A W_Nb center in cubic NbNi5 [F-43m, No. 216] (1/4 substitution) was studied in SevenNet-l3i5 (machine-learned potential), where its substitution energy equals 1.4 eV. Nb substituting for Ge in Ni2GeO4 [Fd-3m] (1 in 4) was studied in r2SCAN meta-GGA, where its net spin moment of the cell equals 15.02 μB and its largest spin moment on one atom equals 1.651 μB. Within DFT (PBEsol), an Ir_Si center in c-Si (1/54 substitution) (remark: doubtful: the moment doesn't fit the electron count, so bands are partly filled on this k-mesh) is found to have a net spin moment of the cell of 0.750 μB and a largest spin moment on one atom of 0.112 μB. Within DFT (PBEsol), cubic Ra2CaSeO6 [Fm-3m, No. 225] (remark: doubtful) is found to have a hole mass (harmonic mean over directions) of 2.155 m_e. Within HSE06 hybrid DFT, an O_P center (3-fold site) in hexagonal VNiP [P-62m, No. 189] (1/9 substitution) is found to have a substitution energy of 2.1 eV. A neutral Si-on-Mn antisite (next to 3 Mn and 5 Si) in Mn11Si5 [Pm-3m] (32-atom cell) was studied in r2SCAN meta-GGA (remark: doubtful), where its mean outward shift of the defect site's first shell of neighbours equals 0.061 Å and its largest shift of a host atom equals 0.179 Å. Within HSE06 hybrid DFT, a trigonal Y3ZnAl2(10-10) slab [P-3m1, No. 164] (t_film = 4.4 Å) (remark: doubtful: it includes the strain energy of another functional's geometry) is found to have a surface energy of 1.3 J/m2. Within vdW-DF3-opt1, a neutral V_Sr center in triclinic Ba8Sr2Ca [P-1, No. 2] (calculated in a cell of 33 atoms) is found to have a density of states within about 0.4 eV of the Fermi level of 1.599 states/eV per atom. Within LAK, a neutral V_Se center (site 4 of 6) in triclinic BiSb5Se6Te3 [P1, No. 1] (pure-element reservoirs, 30-atom supercell) (remark: doubtful: it includes the strain energy of another functional's geometry) is found to have a defect formation energy of 1.1 eV. Fe substituting for Al (5-fold site) in La2Pd4InAl3 [C222] (1 in 9) was studied in DFT (PBEsol), where its density of states within about 0.4 eV of the Fermi level equals 0.706 states/eV per atom, its spin polarisation near the Fermi level equals -8.39 %, its net spin moment of the cell equals 2.458 μB and its largest spin moment on one atom equals 2.725 μB. an orthorhombic Cd2Hg3Te5(100) slab [Imm2, No. 44] (t_film = 6.9 Å) was studied in PBEsol+D3, where its calculated smallest direct gap equals 1.281 eV. BaSr2S3 [P-3m1] was studied in GW (G₀W₀@r2SCAN), where its calculated widest gap near the Fermi level equals 3.954 eV and its calculated gap between filled and empty levels equals 3.954 eV. orthorhombic Rb2Co2NiS4 [Fmmm, No. 69] was studied in PBEsol+DMFT, where its largest lasting moment of a d shell in the paramagnet equals 1.105 μB and its largest instantaneous moment of a d shell equals 1.551 μB. Within r2SCAN+rVV10, a neutral V_Cl center in rhombohedral Rb2MnHgCl6 [R-3, No. 148] (calculated in a cell of 30 atoms) (remark: not the ground state) is found to have a net spin moment of the cell of 14 μB and a largest spin moment on one atom of 4.456 μB. Within r2SCAN meta-GGA, S substituting for P in BaAs2P [C2/m] (1 in 8) is found to have a substitution energy of 0.9 eV. Within r2SCAN meta-GGA, an As_Se center (next to 4 Zn) in trigonal HgZn2SeTe2 [P3m1, No. 156] (1/6 substitution) (remark: doubtful: the moment doesn't fit the electron count, so bands are partly filled on this k-mesh) is found to have a net spin moment of the cell of 0.554 μB and a largest spin moment on one atom of 0.075 μB. A (0001) film of CoNi2 (about 12 Å thick ({111} on the underlying cubic axes), with Fe for the outermost Ni) was studied in DFT-LDA, where its density of states within about 0.2 eV of the Fermi level equals 1.425 states/eV per atom, its spin polarisation near the Fermi level equals -63.90 % and its largest spin moment on one atom equals 2.277 μB. A C_P center in tetragonal GaB4P4Sb [I-4, No. 82] (1/16 substitution) was studied in r2SCAN meta-GGA, where its substitution energy equals 2.4 eV. Within r2SCAN meta-GGA, a monoclinic La2CoAg(110) slab [P21/m, No. 11] (t_film = 10.3 Å) is found to have a mean distance to the nearest neighbour of 2.551 Å, a distance between the film's outermost nuclei of 9.651 Å and a shortest distance between two atoms of 2.267 Å. Within DFT (PBEsol), an orthorhombic CaLa3Pt2(110) slab [Pmc21, No. 26] (t_film = 8.6 Å) is found to have a work function of 2.6 eV. A neutral O interstitial in MgScZr [P4/nmm] (24-atom cell) was studied in DFT (PBEsol), where its density of states within about 0.4 eV of the Fermi level equals 0.883 states/eV per atom. a tetragonal La2Pd2Te(100) slab [P4/mbm, No. 127] (t_film = 3.9 Å) was studied in DFT (PBEsol), where its surface energy equals 1.1 J/m2. Within vdW-DF-C09, monoclinic Cu2ZrTe3 [C2/m, No. 12] (remark: doubtful: it includes the strain energy of another functional's geometry) is found to have an energy of formation of -0.4 eV/atom. A Pd_Ag center in orthorhombic La2AgCu3 [Fmmm, No. 69] (1/6 substitution) was studied in DFT (PBEsol), where its density of states within about 0.4 eV of the Fermi level equals 0.659 states/eV per atom.